Calculated properties

formula & space group & system & theory & remark & result \\
\hline
zinc-blende GaAs & F-43m & interstitial Fe, neutral, 2 unpaired electrons & HSE06 (partly with r2SCAN force constants) + T-matrix and Boltzmann transport & the same calculation in r2SCAN missed its lab check; leaves out scattering by the defect's spin or reorientation & defect density required to reduce the lattice thermal conductivity by 10% at room temperature 1.9e+19 per cm³; defect density required to reduce the lattice thermal conductivity by 50% at room temperature 2.8e+20 per cm³ \\
baddeleyite (ZrO$_2$) & - & Sb substituting for Zr, charge state +1, free-carrier scattering neglected, directionally averaged & PBEsol (partly with r2SCAN force constants) + T-matrix and Boltzmann transport & the same calculation in r2SCAN missed its lab check on dopants that give free carriers; the defect's scattering is probably a little low; the host's anharmonic force constants fit less well than usual & defect density required to reduce the lattice thermal conductivity by 10% at room temperature 5e+19 per cm³ \\
4H-SiC & P6$_3$mc, hexagonal & Li substituting for Si, defects of charge -3 on quasi-cubic Si sites of the 4H lattice, mean over crystal directions, ignoring scattering by free carriers & HSE06 (partly with r2SCAN force constants) + T-matrix and Boltzmann transport & the same calculation in r2SCAN missed its lab check on dopants that give free carriers; the defect's scattering is probably a little low & defect density required to reduce the lattice thermal conductivity by 10% at room temperature 1.4e+19 per cm³; defect density required to reduce the lattice thermal conductivity by 50% at room temperature 2e+20 per cm³ \\
α-Ge & - & substitutional O impurity, net charge -2, off-centre O in the optimised geometry, akin to an interstitial with an adjacent vacancy, scattering by mobile carriers omitted & HSE06 (partly with r2SCAN force constants) + T-matrix and Boltzmann transport & the same calculation in r2SCAN missed its lab check on dopants that give free carriers; rough, as its electronic state depends on the k-points; rough, as an atom is too loosely held to be harmonic; rough, as it relaxed to another structure than r2SCAN's; that move may be an artifact of one k-point & defect density required to reduce the lattice thermal conductivity by 10% at room temperature 2.9e+18 per cm³; defect density required to reduce the lattice thermal conductivity by 50% at room temperature 5e+19 per cm³ \\
ZB InP & - & Te substituting for P, q = +1, without phonon-carrier scattering & PBEsol (partly with r2SCAN force constants) + T-matrix and Boltzmann transport & the same calculation in r2SCAN missed its lab check on dopants that give free carriers; the defect's scattering is probably a little low & defect density required to reduce the lattice thermal conductivity by 10% at room temperature 1.9e+18 per cm³; defect density required to reduce the lattice thermal conductivity by 50% at room temperature 5.5e+19 per cm³ \\
sapphire (Al$_2$O$_3$) & - & Sc substituting for Al, direction-averaged value for charge-neutral defects & r2SCAN + T-matrix and Boltzmann transport & this method missed its lab check & defect density required to reduce the lattice thermal conductivity by 10% at room temperature 7.3e+19 per cm³ \\
alpha-Ga2O3 & R-3c & Al on Ga's site, neutral, averaged over directions & HSE06 (partly with r2SCAN force constants) + T-matrix and Boltzmann transport & the same calculation in r2SCAN missed its lab check & defect density required to reduce the lattice thermal conductivity by 10% at room temperature 5e+20 per cm³ \\
bixbyite In$_2$O$_3$ & Ia$\bar{3}$, cubic & F substituting for O, q = +1, without phonon-carrier scattering & r2SCAN + T-matrix and Boltzmann transport & this method missed its lab check on dopants that give free carriers; the defect's scattering is probably a little low; the change in the bonds probably reaches beyond the atoms calculated & defect density required to reduce the lattice thermal conductivity by 10% at room temperature 4.5e+20 per cm³ \\
c-Si & - & Ag at an interstitial site, q = +1, without phonon-carrier scattering & HSE06 (partly with r2SCAN force constants) + T-matrix and Boltzmann transport & the same calculation in r2SCAN missed its lab check on dopants that give free carriers & defect density required to reduce the lattice thermal conductivity by 10% at room temperature 2.1e+18 per cm³; defect density required to reduce the lattice thermal conductivity by 50% at room temperature 5.1e+19 per cm³ \\
cubic BAs & F-43m & C on B's site, charge +1, no free-carrier scattering & HSE06 (partly with r2SCAN force constants) + T-matrix and Boltzmann transport & the same calculation in r2SCAN missed its lab check on dopants that give free carriers & defect density required to reduce the lattice thermal conductivity by 10% at room temperature 7.9e+18 per cm³; defect density required to reduce the lattice thermal conductivity by 50% at room temperature 8.5e+19 per cm³ \\
wurtzite GaN & - & Hg substituting for Ga, charge state -1, free-carrier scattering neglected, directionally averaged & r2SCAN + T-matrix and Boltzmann transport & this method missed its lab check on dopants that give free carriers; the defect's scattering is probably a little low & defect density required to reduce the lattice thermal conductivity by 10% at room temperature 2e+18 per cm³; defect density required to reduce the lattice thermal conductivity by 50% at room temperature 5.2e+19 per cm³ \\
wurtzite AlN & P63mc & Ca on Al's site, charge -1, no free-carrier scattering, averaged over directions & PBEsol (partly with r2SCAN force constants) + T-matrix and Boltzmann transport & the same calculation in r2SCAN missed its lab check on dopants that give free carriers; the defect's scattering is probably a little low & defect density required to reduce the lattice thermal conductivity by 10% at room temperature 4.9e+18 per cm³; defect density required to reduce the lattice thermal conductivity by 50% at room temperature 8.7e+19 per cm³ \\
zinc-blende InAs & F-43m & Y on In's site, neutral & HSE06 (partly with r2SCAN force constants) + T-matrix and Boltzmann transport & the same calculation in r2SCAN missed its lab check & defect density required to reduce the lattice thermal conductivity by 10% at room temperature 7.2e+18 per cm³; defect density required to reduce the lattice thermal conductivity by 50% at room temperature 1.4e+20 per cm³ \\
cubic AlP & - & Si at an interstitial site, q = +2, without phonon-carrier scattering & PBEsol (partly with r2SCAN force constants) + T-matrix and Boltzmann transport & the same calculation in r2SCAN missed its lab check on dopants that give free carriers; the defect's scattering is probably a little low & defect density required to reduce the lattice thermal conductivity by 10% at room temperature 2.8e+18 per cm³; defect density required to reduce the lattice thermal conductivity by 50% at room temperature 6.2e+19 per cm³ \\
cubic BP & - & Cu at an interstitial site, q = +1, without phonon-carrier scattering & HSE06 (partly with r2SCAN force constants) + T-matrix and Boltzmann transport & the same calculation in r2SCAN missed its lab check on dopants that give free carriers & defect density required to reduce the lattice thermal conductivity by 10% at room temperature 1.6e+18 per cm³; defect density required to reduce the lattice thermal conductivity by 50% at room temperature 4.5e+19 per cm³ \\
cubic GaP & - & Co substituting for Ga, charge state -1, 3 unpaired electrons, free-carrier scattering neglected & HSE06 (partly with r2SCAN force constants) + T-matrix and Boltzmann transport & the same calculation in r2SCAN missed its lab check on dopants that give free carriers; the defect's scattering is probably a little low; leaves out scattering by the defect's spin or reorientation; the change in the bonds probably reaches beyond the atoms calculated & defect density required to reduce the lattice thermal conductivity by 10% at room temperature 4.1e+19 per cm³; defect density required to reduce the lattice thermal conductivity by 50% at room temperature 5.4e+20 per cm³ \\
cubic BN & - & C substituting for N, q = -1, without phonon-carrier scattering & PBEsol (partly with r2SCAN force constants) + T-matrix and Boltzmann transport & the same calculation in r2SCAN missed its lab check on dopants that give free carriers; the defect's scattering is probably a little low & defect density required to reduce the lattice thermal conductivity by 10% at room temperature 6.4e+20 per cm³ \\
hexagonal InN & - & V_In, charge state -3, free-carrier scattering neglected, directionally averaged & HSE06 (partly with r2SCAN force constants) + T-matrix and Boltzmann transport & the same calculation in r2SCAN missed its lab check on dopants that give free carriers; the defect's scattering is probably a little low; a lower structure may have been missed; this charge state may not be the stable one & defect density required to reduce the lattice thermal conductivity by 10% at room temperature 2e+18 per cm³; defect density required to reduce the lattice thermal conductivity by 50% at room temperature 2.7e+19 per cm³ \\
ZnInGaO4 & R3m & Er on Zn's site, ordered model, charge +1, no free-carrier scattering, averaged over directions & r2SCAN + T-matrix and Boltzmann transport & this method missed its lab check on dopants that give free carriers; the defect's scattering is probably a little low; the real, disordered material conducts heat much less well & defect density required to reduce the lattice thermal conductivity by 10% at room temperature 2e+19 per cm³; defect density required to reduce the lattice thermal conductivity by 50% at room temperature 5.2e+20 per cm³ \\
C & Fd$\bar{3}$m, cubic & substitutional Ca impurity, q = -2, without phonon-carrier scattering & r2SCAN + T-matrix and Boltzmann transport & this method missed its lab check on dopants that give free carriers & defect density required to reduce the lattice thermal conductivity by 10% at room temperature 1.7e+18 per cm³; defect density required to reduce the lattice thermal conductivity by 50% at room temperature 1.9e+19 per cm³ \\
beta-Si$_3$N$_4$ & - & Al substituting for Si, charge state -1, free-carrier scattering neglected, directionally averaged & PBEsol (partly with r2SCAN force constants) + T-matrix and Boltzmann transport & the same calculation in r2SCAN missed its lab check on dopants that give free carriers; the defect's scattering is probably a little low; this method makes the pure crystal's conductivity far too high; a defect's relative effect may be much too large & defect density required to reduce the lattice thermal conductivity by 10% at room temperature 4e+19 per cm³; defect density required to reduce the lattice thermal conductivity by 50% at room temperature 6.7e+20 per cm³ \\
AlSb & F-43m & vacancy on Al's site, charge -3, no free-carrier scattering & HSE06 (partly with r2SCAN force constants) + T-matrix and Boltzmann transport & the same calculation in r2SCAN missed its lab check on dopants that give free carriers; the defect's scattering is probably a little low; the change in the bonds probably reaches beyond the atoms calculated; from a small supercell, whose images affect the defect strongly; a lower structure may have been missed; this charge state may not be the stable one & defect density required to reduce the lattice thermal conductivity by 10% at room temperature 1.5e+18 per cm³; defect density required to reduce the lattice thermal conductivity by 50% at room temperature 2.4e+19 per cm³ \\
zinc-blende GeSi & F-43m & V on Si's site, ordered model, charge -1, 2 unpaired electrons, no free-carrier scattering & r2SCAN + T-matrix and Boltzmann transport & this method missed its lab check on dopants that give free carriers; leaves out scattering by the defect's spin or reorientation; the real, disordered material conducts heat much less well & defect density required to reduce the lattice thermal conductivity by 10% at room temperature 3.4e+18 per cm³; defect density required to reduce the lattice thermal conductivity by 50% at room temperature 5.5e+19 per cm³ \\
monoclinic HfO2 & P21/c & F on O's site, threefold O site, charge +1, no free-carrier scattering, averaged over directions & PBEsol (partly with r2SCAN force constants) + T-matrix and Boltzmann transport & the same calculation in r2SCAN missed its lab check on dopants that give free carriers; the defect's scattering is probably a little low; the host's anharmonic force constants fit less well than usual & defect density required to reduce the lattice thermal conductivity by 10% at room temperature 3e+20 per cm³ \\